At the r²SCAN level, an O atom (bonded to 2 Ga and 1 Zn; 2.87 Å from the defect) at interstitial H (charge +1; as a hydroxyl; nearest metals Ga at 2.4 Å, Zn at 2.4 Å, Ga at 3.0 Å, Zn at 3.1 Å and Zn at 3.5 Å) in a-Ga-Zn-O (cation ratio Ga:Zn = 1:1) (remark: not checked against measurements; a learned potential made the glass; without the cell's charged background, about 0.2 eV higher per unit of positive charge; with the core hole its sign may differ) shows an initial-state O 1s binding-energy shift (relative to its element's mean in the defect-free film) of -0.01 eV and an initial-state O 1s binding-energy shift (relative to the same atom without the defect) of 0.02 eV. According to r²SCAN, an O atom (bonded to 3 Ga; 3.97 Å from the defect) (the lower in shift of 2 such) at interstitial H (charge -1; as a hydroxyl; nearest metals Ga at 2.4 Å, Ga at 2.6 Å, Ga at 2.6 Å, Ga at 2.7 Å and Ga at 2.8 Å) in a-Ga2O3 (remark: not checked against measurements; a learned potential made the glass; metals trap two of the electrons; includes a lasting rearrangement of the glass; without the cell's charged background, about 0.2 eV higher per unit of positive charge; with the core hole its sign may differ) has an initial-state O 1s binding-energy shift (relative to its element's mean in the defect-free film) of -0.42 eV and an initial-state O 1s binding-energy shift (relative to the same atom without the defect) of 0.18 eV. At the r²SCAN level, an O atom (bonded to 2 In and 1 Ga; 3.55 Å from the defect) at interstitial H (charge -1; as H on metal; nearest metals Ga at 1.6 Å, In at 2.0 Å, Zn at 3.0 Å, Ga at 3.1 Å and In at 3.5 Å) in amorphous In-Ga-Zn oxide (In:Ga:Zn = 2:3:1) (remark: not checked against measurements; a learned potential made the glass; usually not the lowest form at this charge; includes a lasting rearrangement of the glass; without the cell's charged background, about 0.2 eV higher per unit of positive charge; with the core hole its sign may differ) shows an initial-state O 1s binding-energy shift (relative to its element's mean in the defect-free film) of -0.26 eV and an initial-state O 1s binding-energy shift (relative to the same atom without the defect) of 0.13 eV. According to r²SCAN, an O atom (bonded to 2 In and 1 Ga; 2.79 Å from the defect) at an O vacancy (charge 0; the missing O was bonded to 2 In and 1 Ga; nearest metals Ga at 1.5 Å, In at 1.9 Å, In at 2.4 Å, In at 3.2 Å and Ga at 3.3 Å) in a-In-Ga-O (cation ratio In:Ga = 2:1) (remark: not checked against measurements; a learned potential made the glass; with the core hole its sign may differ) has an initial-state O 1s binding-energy shift (relative to its element's mean in the defect-free film) of 0.26 eV and an initial-state O 1s binding-energy shift (relative to the same atom without the defect) of 0.17 eV. At the r²SCAN level, an O atom (bonded to 2 In and 1 Ga; 2.98 Å from the defect) at an O vacancy (charge 0; the missing O was bonded to 3 In and 1 Ga; nearest metals Ga at 1.7 Å, In at 1.9 Å, In at 2.4 Å, In at 2.9 Å and In at 3.5 Å) in amorphous multicomponent oxide with In, Ga and Zn cations in a mole ratio of 10:1:1 (remark: not checked against measurements; a learned potential made the glass; with the core hole its sign may differ) shows an initial-state O 1s binding-energy shift (relative to its element's mean in the defect-free film) of 0.01 eV and an initial-state O 1s binding-energy shift (relative to the same atom without the defect) of -0.02 eV. At the r²SCAN level, an O atom (bonded to 2 Ga and 1 Zn; 2.86 Å from the defect) at interstitial H (charge -1; as H on metal; nearest metals Zn at 1.7 Å, In at 1.8 Å, In at 2.6 Å, In at 3.3 Å and Ga at 3.7 Å) in amorphous In-Ga-Zn oxide (In:Ga:Zn = 3:2:1) (remark: not checked against measurements; a learned potential made the glass; usually not the lowest form at this charge; without the cell's charged background, about 0.2 eV higher per unit of positive charge; with the core hole its sign may differ) shows an initial-state O 1s binding-energy shift (relative to its element's mean in the defect-free film) of -0.01 eV and an initial-state O 1s binding-energy shift (relative to the same atom without the defect) of 0.02 eV. According to r²SCAN, an O atom (neighbours Ga at 1.79 Å (which has 4 O), In at 2.06 Å (4 O), Zn at 2.08 Å (5 O); 3.28 Å from the defect) at an O vacancy holding one H (charge -1; as H on metal; the missing O was bonded to 3 In and 1 Ga; nearest metals Ga at 1.6 Å, In at 1.8 Å, In at 2.3 Å, In at 2.7 Å and In at 3.4 Å) in amorphous multicomponent oxide with In, Ga and Zn cations in a mole ratio of 3:1:1 (remark: not checked against measurements; a learned potential made the glass; metals trap two of the electrons, and in HSE06 such forms are almost never as stable as charge +1; without the cell's charged background, about 0.2 eV higher per unit of positive charge; with the core hole its sign may differ) has an initial-state O 1s binding-energy shift (relative to its element's mean in the defect-free film) of -0.20 eV and an initial-state O 1s binding-energy shift (relative to the same atom without the defect) of -0.42 eV. According to r²SCAN, an O atom (bonded to 3 Ga; 3.42 Å from the defect) at an O vacancy holding one H (charge -1; as H on metal; the missing O was bonded to 3 Ga and 1 Zn; nearest metals Ga at 1.6 Å, Ga at 1.7 Å, Ga at 2.3 Å, Zn at 2.6 Å and Ga at 3.4 Å) in amorphous Ga-Zn oxide (Ga:Zn = 5:1) (remark: not checked against measurements; a learned potential made the glass; metals trap two of the electrons; without the cell's charged background, about 0.2 eV higher per unit of positive charge; with the core hole its sign may differ) has an initial-state O 1s binding-energy shift (relative to its element's mean in the defect-free film) of -0.20 eV and an initial-state O 1s binding-energy shift (relative to the same atom without the defect) of -0.13 eV. According to r²SCAN, an O atom (bonded to 1 In, 1 Ga and 1 Zn; to 1 In, 1 Ga and 2 Zn without the defect; 2.56 Å from the defect) at interstitial H (charge -1; as H on metal; nearest metals In at 1.8 Å, In at 1.9 Å, Zn at 2.7 Å, Zn at 3.0 Å and In at 3.2 Å) in amorphous multicomponent oxide with In, Ga and Zn cations in a mole ratio of 2:1:1 (remark: not checked against measurements; a learned potential made the glass; usually not the lowest form at this charge; without the cell's charged background, about 0.2 eV higher per unit of positive charge; with the core hole its sign may differ) has an initial-state O 1s binding-energy shift (relative to its element's mean in the defect-free film) of -0.34 eV and an initial-state O 1s binding-energy shift (relative to the same atom without the defect) of -0.38 eV. At the r²SCAN level, an O atom (bonded to 1 In and 2 Ga; 3.43 Å from the defect) at an O vacancy holding one H (charge +1; as H on metal; the missing O was bonded to 3 Ga; nearest metals Ga at 1.8 Å, Ga at 2.0 Å, Ga at 2.5 Å, Ga at 3.4 Å and In at 3.6 Å) in amorphous multicomponent oxide with In, Ga and Zn cations in a mole ratio of 1:4:1 (remark: not checked against measurements; a learned potential made the glass; without the cell's charged background, about 0.2 eV higher per unit of positive charge; with the core hole its sign may differ) shows an initial-state O 1s binding-energy shift (relative to its element's mean in the defect-free film) of 0.09 eV and an initial-state O 1s binding-energy shift (relative to the same atom without the defect) of 0.02 eV. According to r²SCAN, an O atom (bonded to 3 In; 3.03 Å from the defect) at an O vacancy holding one H (charge +1; as H on metal; the missing O was bonded to 3 In and 1 Zn; nearest metals In at 2.1 Å, Zn at 2.4 Å, In at 2.6 Å, In at 2.7 Å and In at 3.0 Å) in a-In-Zn-O (cation ratio In:Zn = 2:1) (remark: not checked against measurements; a learned potential made the glass; includes a lasting rearrangement of the glass; without the cell's charged background, about 0.2 eV higher per unit of positive charge; with the core hole its sign may differ) has an initial-state O 1s binding-energy shift (relative to its element's mean in the defect-free film) of -0.10 eV and an initial-state O 1s binding-energy shift (relative to the same atom without the defect) of 0.63 eV. At the r²SCAN level, an O atom (bonded to 1 Ga and 3 Zn; 3.59 Å from the defect) at an O vacancy (charge +2; the missing O was bonded to 4 Zn; nearest metals Zn at 2.0 Å, Zn at 2.2 Å, Zn at 2.6 Å, Zn at 2.9 Å and Zn at 3.3 Å) in a-Ga-Zn-O (cation ratio Ga:Zn = 1:5) (remark: not checked against measurements; a learned potential made the glass; without the cell's charged background, about 0.2 eV higher per unit of positive charge; with the core hole its sign may differ) shows an initial-state O 1s binding-energy shift (relative to its element's mean in the defect-free film) of -0.02 eV and an initial-state O 1s binding-energy shift (relative to the same atom without the defect) of -0.53 eV.